First-principles data

crystal & case & functional & remark & result \\
\hline
NH$_{2}$/NH-terminated a-Si$_{3}$N$_{4}$ (4.3 NH$_{2}$ nm⁻², 4.3 NH nm⁻²) & Cl atom (bonded to 3 F, and to N of the surface) of intact adsorbed ClF3, at a coverage of 0.86/nm² & PBEsol ΔSCF on r2SCAN+rVV10 geometries & not checked against measurements; one small patch, and a learned potential made the glass; the surface is metastable, as it has a lower form; at best metastable, as a reacted form is lower; less sure, as electrons probably drifted into a level that the hole pulls down & core-level Cl 2p3/2 binding-energy shift (relative to Cl bonded to 3 F in gaseous ClF3) -5.69 eV \\
bare monoclinic ZrO2(-111) & Cl atom (in Cl3Si; bonded to Si, and to Zr of the surface; one of 2 alike) of reacted SiCl4 (split into Cl3Si (on O and Zr) and Cl (on Zr)), coverage 0.75 per nm² & PBEsol ΔSCF on r2SCAN+rVV10 geometries & not checked against measurements; other products may be lower & core-level Cl 2p3/2 binding-energy shift (relative to Cl bonded to Si in gaseous SiCl4) -1.15 eV \\
uncovered (110) face of molybdenum & Cl atom (in Cl2Mo; bonded to Mo, and to Mo of the surface) of the adsorbed product of the step MoCl3* → MoCl2* + Cl* (earlier: MoCl5 dissociates at its bond to Cl, then the fragment gives Cl to the face), at a coverage of 0.89/nm² & RPBE ΔSCF on r2SCAN+rVV10 geometries & not checked against measurements; the product may have lower forms & core-level Cl 2p3/2 binding-energy shift (relative to Cl bonded to H in gaseous HCl, after adding the adsorbate-free surface's work function) -4.07 eV \\
Ru(0001)-(2×2) with 0.25 ML of O in hcp sites & Cl atom (bonded to Si, and to Ru of the surface) of intact adsorbed SiH2Cl2, at a coverage of 0.99/nm² & RPBE ΔSCF on r2SCAN+rVV10 geometries & not checked against measurements; at best metastable, as a reacted form is lower & core-level Cl 2p3/2 binding-energy shift (relative to Cl bonded to Si in gaseous SiH2Cl2, after adding the adsorbate-free surface's work function) -1.39 eV \\
α-cristobalite SiO$_{2}$ (101) with silanol number α$_{OH}$ = 4.9 nm⁻² (single silanols) & Cl atom (in Cl3Si; bonded to Si; one of 3 alike) of the adsorbed product of the step O-SiMe3* + SiCl4 → O-SiCl3* + SiMe3Cl (earlier: SiMe3(NMe2) binds at O-H and loses NMe2 as HNMe2), at a coverage of 0.61/nm² & r2SCAN ΔSCF on r2SCAN+rVV10 geometries & not checked against measurements; the product may have lower forms & core-level Cl 2p3/2 binding-energy shift (relative to Cl bonded to Si in gaseous SiCl4) -0.48 eV; initial-state part of the Cl 2p3/2 shift (relative to Cl bonded to Si in gaseous SiCl4) 0.12 eV; final-state (screening) part of the Cl 2p3/2 shift (relative to Cl bonded to Si in gaseous SiCl4) -0.60 eV \\
bare a-InGaZnO$_{4}$ & Cl atom (bonded to Ga of the surface) of reacted SiH2Cl2 (split into ClH2Si (on O and Zn) and Cl (on Ga)), at a coverage of 0.86/nm² & r2SCAN ΔSCF on r2SCAN+rVV10 geometries & not checked against measurements; one small patch, and a learned potential made the glass; other products may be lower & core-level Cl 2p3/2 binding-energy shift (relative to Cl bonded to Si in gaseous SiH2Cl2) -1.72 eV; initial-state part of the Cl 2p3/2 shift (relative to Cl bonded to Si in gaseous SiH2Cl2) -0.19 eV; final-state (screening) part of the Cl 2p3/2 shift (relative to Cl bonded to Si in gaseous SiH2Cl2) -1.53 eV \\
adsorbate-free CoSi$_{2}$(111) cut to expose an intact Si-Co-Si sandwich layer & Cl atom (in Cl2Si; bonded to Si; one of 2 alike) of reacted SiCl4 (split into Cl2Si (on Co) and 2 × Cl (on Co and Si)), at a coverage of 0.91/nm² & r2SCAN ΔSCF on r2SCAN+rVV10 geometries & not checked against measurements; other products may be lower & core-level Cl 2p3/2 binding-energy shift (relative to Cl bonded to Si in gaseous SiCl4, after adding the adsorbate-free surface's work function) -2.21 eV; initial-state part of the Cl 2p3/2 shift (relative to Cl bonded to Si in gaseous SiCl4, after adding the adsorbate-free surface's work function) 0.19 eV; final-state (screening) part of the Cl 2p3/2 shift (relative to Cl bonded to Si in gaseous SiCl4, after adding the adsorbate-free surface's work function) -2.40 eV \\
OH- and H-passivated Si(100)-2×1 (one of each per dimer, OH lining one side of the row and H the other) & Cl atom (bonded to Si of the surface) of reacted ClF3 (split into Cl (on Si) and 3 × F (on Si)), at a coverage of 0.85/nm² & PBEsol ΔSCF on r2SCAN+rVV10 geometries & not checked against measurements; other products may be lower & core-level Cl 2p3/2 binding-energy shift (relative to Cl bonded to 3 F in gaseous ClF3) -8.41 eV \\
clean AlN(10$\bar{1}$0) surface & Cl atom (bonded to Mo, and to Al of the surface) of intact adsorbed MoO2Cl2, at a coverage of 1.08/nm² & HSE06 ΔSCF on r2SCAN+rVV10 geometries & not checked against measurements; partly dissociated, with a bond stretched by over 18%; at best metastable, as a reacted form is lower & core-level Cl 2p3/2 binding-energy shift (relative to Cl bonded to Mo in gaseous MoO2Cl2) -2.39 eV \\
uncovered (110) face of tungsten & Cl atom (bonded to 3 W of the surface) of reacted SiHCl3 (split into Cl2HSi (on W) and Cl (on W)), at a coverage of 0.88/nm² & PBEsol ΔSCF on r2SCAN+rVV10 geometries & not checked against measurements; other products may be lower & core-level Cl 2p3/2 binding-energy shift (relative to Cl bonded to Si in gaseous SiHCl3, after adding the adsorbate-free surface's work function) -1.98 eV \\
pristine NiSi(010) in the Pnma setting with b as the smallest lattice parameter & Cl atom (bonded to Si) of intact adsorbed SiCl4, at a coverage of 0.89/nm² & PBEsol ΔSCF on r2SCAN+rVV10 geometries & not checked against measurements; the thin slab distorts; the surface is metastable, as it has a lower form; at best metastable, as a reacted form is lower; a charge-transfer final state, so the main line may lie higher & core-level Cl 2p3/2 binding-energy shift (relative to Cl bonded to Si in gaseous SiCl4, after adding the adsorbate-free surface's work function) -2.47 eV \\
aminated (001) surface of monoclinic HfO$_{2}$ with 3.8 bridging NH$_{2}$ and 3.8 bridging OH groups per nm² & Cl atom (in ClMoO2; bonded to Mo; accepting an H bond from N) of the adsorbed product of the step N-H* + MoO2Cl2 → N-MoO2Cl* + HCl, at a coverage of 0.95/nm² & r2SCAN ΔSCF on r2SCAN+rVV10 geometries & not checked against measurements; the surface is metastable, as it has a lower form; the product may have lower forms & core-level Cl 2p3/2 binding-energy shift (relative to Cl bonded to Mo in gaseous MoO2Cl2) -3.60 eV; initial-state part of the Cl 2p3/2 shift (relative to Cl bonded to Mo in gaseous MoO2Cl2) -2.25 eV; final-state (screening) part of the Cl 2p3/2 shift (relative to Cl bonded to Mo in gaseous MoO2Cl2) -1.35 eV \\
Ir(111) slab with a p(2×2) array of O adatoms in threefold fcc positions (¼ monolayer) & Cl atom (bonded to W; Cl-W 2.26 Å; one of 2 alike) of intact adsorbed WCl5, at a coverage of 0.98/nm² & r2SCAN ΔSCF on r2SCAN+rVV10 geometries & not checked against measurements; a bond of the surface opens & core-level Cl 2p3/2 binding-energy shift (relative to Cl bonded to H in gaseous HCl, after adding the adsorbate-free surface's work function) -3.63 eV; initial-state part of the Cl 2p3/2 shift (relative to Cl bonded to H in gaseous HCl, after adding the adsorbate-free surface's work function) 0.62 eV; final-state (screening) part of the Cl 2p3/2 shift (relative to Cl bonded to H in gaseous HCl, after adding the adsorbate-free surface's work function) -4.25 eV \\
clean NiAl(110) surface & Cl atom (bonded to Si; one of 2 alike) of intact adsorbed SiH2Cl2, at a coverage of 1.08/nm² & RPBE ΔSCF on r2SCAN+rVV10 geometries & not checked against measurements; partly dissociated, with a bond stretched by over 18% & core-level Cl 2p3/2 binding-energy shift (relative to Cl bonded to Si in gaseous SiH2Cl2, after adding the adsorbate-free surface's work function) -2.57 eV \\
Si0.5Ge0.5(100)-(2×1), with one H on each dimer atom & Cl atom (bonded to Ge of the surface) of reacted Cl2 (split into Cl (on Ge) and Cl (on Si)), coverage 0.82 per nm² & PBEsol ΔSCF on r2SCAN+rVV10 geometries & not checked against measurements; one random arrangement of the alloy; other products may be lower & core-level Cl 2p3/2 binding-energy shift (relative to Cl bonded to Cl in gaseous Cl2) -4.64 eV \\
clean RuAl(110) surface & Cl atom (bonded to Ta, and to Ru of the surface; one of 4 alike) of intact adsorbed TaCl5, at a coverage of 1.00/nm² & r2SCAN ΔSCF on r2SCAN+rVV10 geometries & not checked against measurements; at best metastable, as a reacted form is lower & core-level Cl 2p3/2 binding-energy shift (relative to Cl bonded to Ta in gaseous TaCl5, 2.32 Å from its heavy neighbour, after adding the adsorbate-free surface's work function) -2.05 eV; initial-state part of the Cl 2p3/2 shift (relative to Cl bonded to Ta in gaseous TaCl5, 2.32 Å from its heavy neighbour, after adding the adsorbate-free surface's work function) 0.31 eV; final-state (screening) part of the Cl 2p3/2 shift (relative to Cl bonded to Ta in gaseous TaCl5, 2.32 Å from its heavy neighbour, after adding the adsorbate-free surface's work function) -2.36 eV \\
bare (010) β-Ga$_{2}$O$_{3}$ & Cl atom (in Cl3Hf; bonded to Hf, and to Ga of the surface; one of 2 alike) of the adsorbed product of the step HfCl4 → HfCl3* + Cl*, at a coverage of 0.73/nm² & HSE06 ΔSCF on r2SCAN+rVV10 geometries & not checked against measurements; the surface is metastable, as it has a lower form; the product may have lower forms & core-level Cl 2p3/2 binding-energy shift (relative to Cl bonded to Hf in gaseous HfCl4) -0.79 eV \\
hydroxylated wurtzite ZnO(0001) with a bridging OH density of 5.6 × 10¹⁴ cm⁻² & Cl atom (in BCl; bonded to B) of reacted BCl3 (split into BCl (on O) and 2 × Cl (on Zn)), at a coverage of 0.92/nm² & r2SCAN ΔSCF on r2SCAN+rVV10 geometries & not checked against measurements; the slab has an unscreened polarization field; other products may be lower & core-level Cl 2p3/2 binding-energy shift (relative to Cl bonded to B in gaseous BCl3) -3.83 eV; initial-state part of the Cl 2p3/2 shift (relative to Cl bonded to B in gaseous BCl3) -2.81 eV; final-state (screening) part of the Cl 2p3/2 shift (relative to Cl bonded to B in gaseous BCl3) -1.02 eV \\
uncovered (111) face of copper & Cl atom (bonded to 3 Cu of the surface) of reacted SiHCl3 (split into Cl2HSi (on Cu) and Cl (on Cu)), at a coverage of 1.14/nm² & RPBE ΔSCF on r2SCAN+rVV10 geometries & not checked against measurements; other products may be lower & core-level Cl 2p3/2 binding-energy shift (relative to Cl bonded to Si in gaseous SiHCl3, after adding the adsorbate-free surface's work function) -3.61 eV \\
bare Al(111) & Cl atom (bonded to Al of the surface) of the adsorbed product of the step MoO2Cl2 → MoO2Cl* + Cl*, coverage 0.91 per nm² & RPBE ΔSCF on r2SCAN+rVV10 geometries & not checked against measurements; not fully relaxed in its magnetic state; the product may have lower forms & core-level Cl 2p3/2 binding-energy shift (relative to Cl bonded to Mo in gaseous MoO2Cl2, after adding the adsorbate-free surface's work function) -4.25 eV \\
uncovered (111) face of rhodium & Cl atom (bonded to Ti, and to Rh of the surface; one of 2 alike) of intact adsorbed TiCl4, at a coverage of 1.01/nm² & PBEsol ΔSCF on r2SCAN+rVV10 geometries & not checked against measurements & core-level Cl 2p3/2 binding-energy shift (relative to Cl bonded to Ti in gaseous TiCl4, after adding the adsorbate-free surface's work function) -2.34 eV \\